Computed values

formula & space group & case & method & remark & defect formation enthalpy ΔHf [eV] \\
\hline
Hf2WTiO8 & Cmmm & neutral O vacancy (next to 2 Hf and 1 Ti), 24-atom cell, from the pure elements & PBEsol & doubtful: it includes the strain energy of another functional's geometry & 6.69 \\